Compound; Case; Functional; Remark; ⁶⁷Zn quadrupole coupling constant (C_Q) [MHz]
a-InGaZnO4; "Zn atom (bonded to 4 O; 3.48 Å from the defect) at interstitial H (charge -1; as H on metal; nearest metals Zn at 1.7 Å, Zn at 1.8 Å, Ga at 3.0 Å, Ga at 3.0 Å and Zn at 3.2 Å)"; HSE06 on r2SCAN geometries; "such values missed their lab check; a learned potential made the glass; usually not the lowest form at this charge"; -19.8